At the r²SCAN+rVV10 level, a single Al adatom on clean NiAl(110) shows an adatom–Ni bond length (shortest) at the most stable site of 2.34 Å, an adatom z coordinate at its ground-state site, with the clean surface's topmost atom at z = 0 of 1.74 Å, a net atomic charge from Bader analysis at the most stable site of 0.82 e and a Hirshfeld spin moment (absolute value) of the adsorbed atom at its global-minimum adsorption site of 0.28 μB.
At the GGA-PBEsol level, an isolated Ru adatom on 2 ML of pseudomorphic Ni on Cu(111) (remark: the added element's arrangement is assumed) shows a dTS(ad–Ni), shortest, lowest-barrier hop of 2.25 Å, a Δz from the clean surface's topmost atom, at the saddle point of the hop with the lowest activation energy of 1.65 Å, a Bader charge at the saddle point of the lowest-barrier hop of 0.05 e and an unsigned Hirshfeld spin moment of the adatom in the transition state for the easiest hop of 2.18 μB.
At the RPBE level, a Ru monomer on Ni(100) shows a dTS(ad–Ni), shortest, lowest-barrier hop of 2.27 Å, a Δz from the clean surface's topmost atom, at the saddle point of the hop with the lowest activation energy of 1.74 Å, a Bader charge at the saddle point of the lowest-barrier hop of 0.05 e and an unsigned Hirshfeld spin moment of the adatom in the transition state for the easiest hop of 2.47 μB.
At the RPBE level, an isolated Cu adatom on 2 ML of pseudomorphic Ni on Co(0001) (remark: the added element's arrangement is assumed) shows an adatom–Ni bond length (shortest) at the most stable site of 2.41 Å, an adatom z coordinate at its ground-state site, with the clean surface's topmost atom at z = 0 of 1.90 Å, a net atomic charge from Bader analysis at the most stable site of 0.08 e, a Hirshfeld spin moment (absolute value) of the adsorbed atom at its global-minimum adsorption site of 0.05 μB and a hcp−fcc hollow-site energy difference of 0.014 eV.
According to r²SCAN+rVV10, a lone W adatom on the Ni-alloyed Mo(110) surface, with Ni in 25% of top-layer sites (remark: the added element's arrangement is assumed) has an adatom–Ni bond length (shortest) at the most stable site of 2.33 Å, an adatom z coordinate at its ground-state site, with the clean surface's topmost atom at z = 0 of 1.45 Å, a net atomic charge from Bader analysis at the most stable site of -0.08 e and a Hirshfeld spin moment (absolute value) of the adsorbed atom at its global-minimum adsorption site of 0.00 μB.